Q: What does BEEF-vdW on rev-vdW-DF2 geometries give for an ordered monolayer of the sulfonic acid C12H26O3S (R-SO3H → RSO3* + H*, R = dodecyl, H* on a surface anion) on bare (100)-oriented MgO surface (surface density 3.25 molecules per nm², 2 in each cell) (remark: not checked against measurements)?
A: The average reaction energy per adsorbate (uncoated surface and gas as reference, negative = favourable) is -2.55 eV.

Q: What does r²SCAN-D4//ωB97X-D3(BJ) give for the gas-phase dissociation NbF5(NCMe) → NbF5 + MeCN (NCMe: acetonitrile) (remark: not checked against measurements)?
A: The BDE at 0 K is 0.84 eV.

Task: estimate the r²SCAN ΔSCF result for a Ga atom (neighbours O at 1.85, 1.86, 1.89, 1.91 and 2.05 Å; nearest metal Ga at 2.79 Å; 2.59 Å from the defect) at interstitial H (charge +1; as a hydroxyl; nearest metals Ga at 2.3 Å, Ga at 2.6 Å, Ga at 2.8 Å, Ga at 2.8 Å and Ga at 2.8 Å) in amorphous In-Ga oxide (In:Ga = 1:5) (remark: not checked against measurements; a learned potential made the glass; without the cell's charged background, about 0.2 eV higher per unit of positive charge).
Answer: Ga 2p core-level binding energy shift relative to the Ga average in the defect-free film 0.31 eV

Q: What does RPBE-D3//r²SCAN+rVV10 give for SiMe3(NMe2) adsorbed on AlN(0001), with three F for every four top Al atoms (undissociated, 1.00 molecules/nm²) (remark: not checked against measurements; the slab has an unscreened polarization field; a bond of the surface opens)?
A: The adsorbate binding energy E_b (more negative = stronger binding) is -2.06 eV.

Task: estimate the HSE06 result for C on O's site next to Sr on Hf's site in HfZrO4 in Pc (polar orthorhombic phase, Hf and Zr in alternate (001) planes, charge -1, spin 1/2, on the O site with 2 Hf and 1 Zr at a mean 2.11 Å, about C1 symmetry, nucleus: Zr with 7 O at 2.05 to 2.30 Å, 3.55 Å from the atom with the most spin) (remark: the isotropic part is numerically unsure by about 3 MHz; the isotropic part lacks core polarization).
Answer: zirconium-91 principal hyperfine coupling (smallest in magnitude) -4.06 MHz, intermediate-magnitude principal value of the ⁹¹Zr hyperfine tensor -4.35 MHz and ⁹¹Zr hyperfine interaction tensor eigenvalue of greatest magnitude -8.05 MHz

Q: What does r²SCAN-D4//ωB97X-D3(BJ) give for the gas-phase dissociative ionization e⁻ + Ti(GeH3)(NMe2)3 → Ti(GeH3)(NMe2)2⁺ + NMe2 + 2 e⁻ (remark: not checked against measurements; a ground state's spin is unsure)?
A: The E_th (thermochemical, 0 K) is 9.76 eV.

Q: What does DD-PBE0 on HSE06 geometries give for interstitial Ir in alpha-Al2O3 in R-3c (charge -2, spin 1/2, about C1 symmetry, nucleus: Al with 6 O at 1.84 to 1.99 Å, 4.37 Å from the atom with the most spin) (remark: a lower, rearranged state exists; the isotropic part lacks core polarization)?
A: The isotropic hyperfine parameter a for ²⁷Al is 37.8 MHz and the ²⁷Al dipolar hyperfine coupling b (A_∥ = a_iso + 2b) is 2.55 MHz.

Q: What does PBEsol give for the band of the O-H stretch of weakly hydrogen-bonded OH bonded to Si (the higher in wavenumber of 2 such; one mode per cell) at the reacting site before the step Mg-O-H* + Hf(NMe2)4 → Mg-O-Hf(NMe2)3* + HNMe2 (earlier: MgCp2 binds at O-H and loses Cp as CpH, then H2O replaces the grafted group's Cp with OH, releasing CpH) on low-cristobalite SiO2(101) (single-silanol coverage: 4.9 nm⁻²) (in-plane cell area of 1.6 nm²) (remark: other bonds also changed, which the equation doesn't show)?
A: The average length of the stretching bonds is 0.983 Å.

Task: estimate the r²SCAN+rVV10 result for a gain peak (mostly the Si-H stretch of SiH bonded to three Si; the 2nd highest in wavenumber of 3 such) in the infrared difference spectrum (after less before, reacting groups only, field normal to the surface, 20 cm-1 line width) of the step Si-H* + Ir(acac)3 → Si-Ir(acac)2* + Hacac on Si(100)-(2×1), with one H on each dimer atom (1.2 nm² cell) (remark: the product may have lower forms).
Answer: harmonic frequency ω 2208 1/cm

Task: estimate the PBEsol result for the band of the antisymmetric Ti-Cl stretch of Cl bonded to Ru and Ti (one mode per cell) at the reacting site before the step TiCl3* → TiCl2* + Cl* (earlier: TiCl4 dissociates at its bond to Cl) on pristine Ru(0001) (in-plane cell area of 1.0 nm²) (remark: not checked against measurements).
Answer: surface-normal component of the infrared intensity per cell 0.6 km/mol

Task: estimate the transition-state theory on HSE06-D3(BJ)//r²SCAN+rVV10 result for the reaction SiH3* → SiH2* + H* (decomposition of an adsorbed fragment; the group's H moves to a surface Si atom that is three or more bonds from its site) at the two atoms of one dimer (Si-SiH3 and Si-H) on otherwise clean Si(001)-2×1 in which one C atom sits in the nearest like top site that has no bond to the site (A = 2.36 nm² per surface cell) (remark: r2SCAN+rVV10 missed its lab check on barriers; a bare dimer is flat rather than buckled in some state; a lower path may exist; a spin crossing wasn't calculated; a structure isn't fully relaxed; its electronic state is in doubt).
Answer: log10 of k in 1/s for the activated step at a temperature of 400 °C 5.6, log10 of k in 1/s for the activated step at a temperature of 600 °C 7.3, log10 of k in 1/s for the activated step at a temperature of 800 °C 8.3 and log10 of k in 1/s for the activated step at a temperature of 1000 °C 9.0

Task: estimate the transition-state theory on RPBE//r²SCAN+rVV10 result for the reaction Si2H6(g) → SiH3* + SiH3* (dissociative adsorption) at two atoms of one trimer (bare As and bare As) on clean InAs(111)B-2×2 (1.92 nm² cell) (remark: r2SCAN+rVV10 missed its lab check on barriers).
Answer: log₁₀ of the rate of crossing the barrier from the gas, per free site, in s⁻¹, at p = 1 Torr and T = 400 °C -12.2, log₁₀ of the rate of crossing the barrier from the gas, per free site, in s⁻¹, at p = 1 Torr and T = 550 °C -9.5 and log₁₀ of the rate of crossing the barrier from the gas, per free site, in s⁻¹, at p = 1 Torr and T = 700 °C -7.5

Q: What does TASK on r²SCAN geometries give for Al-site-doped AlP (F-43m) with 3.8×10²⁰ Ge atoms per cm³ (1.56% of that sublattice) (neutral dopants in a periodic supercell, undoped r2SCAN lattice parameters, without SOC) (remark: the same calculation in HSE06 missed its lab check; dopant states pin the Fermi level, so the carrier count is an estimate)?
A: The computed ΔE_g on doping (host-like band edges) is -0.011 eV.

Q: What does HISS give for a W_Hf center in polar orthorhombic hafnium dioxide in Pca2_1 (total spin moment of 1 μB in the -3 charge state and 0 μB in the -4 charge state) (remark: such values missed their lab check)?
A: The lattice relaxation energy in charge state -3, starting from the relaxed structure of charge state -4 is 1.33 eV, the Huang–Rhys factor S for relaxation in charge state -3 from the geometry of charge state -4 is 61, the effective harmonic phonon energy of the q = -3 potential energy curve in the -3/-4 configuration coordinate diagram is 18 meV, the lattice relaxation energy in charge state -4, starting from the relaxed structure of charge state -3 is 1.01 eV, the Huang–Rhys factor S for relaxation in charge state -4 from the geometry of charge state -3 is 48 and the effective harmonic phonon energy of the q = -4 potential energy curve in the -3/-4 configuration coordinate diagram is 16 meV.

Q: What does r²SCAN give for a Zn vacancy with added H near the interface of amorphous Al2O3 on ZnO(11-20) (distance from interface 1 into the ZnO: 2.3 Å) (remark: one site in one model; not checked against measurements)?
A: The E_b,H (positive if bound) w.r.t. interstitial H 5.5 Å into ZnO at E_F = E_V(ZnO) is 2.04 eV, the H binding energy, interstitial reference 5.5 Å into the ZnO (positive = bound), E_F at the ZnO midgap is 2.57 eV and the energy to release H into an interstitial site 5.5 Å into ZnO, Fermi level at the ZnO conduction-band minimum is 2.57 eV.

Task: estimate the RPBE result for the Sn atom at the Mo/Ta coincidence interface with Mo(110) ∥ bcc Ta(110) (A = 0.63 nm² per solute, coincidence lattice of 9:8 surface meshes, azimuthal rotation 19.5°, Ta strained by 1.1% and 1.1%) (remark: not checked against measurements; an idealized interface, with no sites tried inside the Ta; an atom of the conductor has entered the other material).
Answer: impurity segregation energy from substitutional solution in bulk molybdenum, energetically most favourable site (negative if bound) -0.06 eV

Task: estimate the RPBE//rev-vdW-DF2 result for RhCl(PF3)2* dissociation into RhCl(PF3)* and PF3* on Rh(111) with 6.4 preadsorbed CH3 per nm² (in-plane cell area 1.57 nm²) (remark: the barrier may be too high, as the path starts above the reactants' lowest state; any barrier to entering the layer is left out).
Answer: apparent activation barrier, referenced to the gas-phase reactant 0.46 eV

Q: What does PBEsol give for the band of the C-H stretch of CH2 bonded to C and N (the higher in wavenumber of 2 such; 2 modes per cell) at the reacting site after the step Si-H* + Hf(NEtMe)4 → Si-Hf(NEtMe)3* + HNEtMe on H-terminated Si0.5Ge0.5(100)-(2×1) (one H per dimer atom) (in-plane cell area of 1.2 nm²) (remark: one random arrangement of the alloy; the product may have lower forms)?
A: The ω_harm (intensity-weighted mean) is 2966 1/cm.

Q: What does r²SCAN give for a Ni_Ta center in tetragonal tantalum metal (Ta) in P4_2/mnm (lowest-energy inequivalent site)?
A: The Ni Bader charge is -1.11 e, the atomic magnetic moment of nickel is 0 Bohr magnetons, the relaxation volume is -9.1 Å³ and the nearest Ni–Ta separation is 2.60 Å.

Q: What does HISS give for an O vacancy with added H near the interface of amorphous ZrO2 on amorphous Al2O3 (5.4 Å into the amorphous ZrO2 from interface 1) (remark: one site in one model; a metastable level in HSE06; the passivant doesn't stay bonded at the defect; the same calculation in HSE06 missed its lab check)?
A: The thermodynamic transition level ε(+2/+1) relative to the valence band maximum of amorphous ZrO2 is 2.72 eV.

Task: estimate the HSE06 ΔSCF on r²SCAN geometries result for a Hg_Ga center in gallium(III) arsenide (GaAs) (charge -1, atom: As with 3 Ga at 2.41 Å and 1 Hg at 2.59 Å, 2.6 Å from the defect) (remark: such values missed their lab check; one k-point can split like atoms by about 0.3 eV).
Answer: ΔE_B(As 3d) relative to the perfect crystal -0.56 eV

Q: What does optB86b-vdW on r²SCAN geometries give for a Pt_Mo center in hexagonal molybdenum monocarbide (MoC) in P-6m2 (remark: not checked against measurements)?
A: The dissolution energy of Pt with elemental bulk Pt and Mo as reference states is 2.80 eV.

Task: estimate the r²SCAN+rVV10 result for a freestanding (101)-oriented tetragonal HfO2 (P42/nmc) thin film with a thickness of 6 cation layers (indexed on a 3.6 × 3.6 × 5.2 Å cell, with 2 H2O taken up on each face, doped with 2 Gd for Hf and 1 O vacancy per 45 Å² cell, dopants in the outermost cation layer at the face with the lower vacuum level before doping) (remark: not checked against measurements; includes the doped film's leaving its phase).
Answer: dopant solution energy (bixbyite Gd2O3 consumed, monoclinic HfO2 formed) -0.864 eV per Gd

Q: What does rev-vdW-DF2 give for the reaction Al(CH3)3* + MoF5* → Al(CH3)3F* + MoF4* on Mo(110) (remark: this method puts whole depositions too far uphill)?
A: The reaction energy relative to isolated adsorbed species, without coadsorbate interactions is -0.47 eV.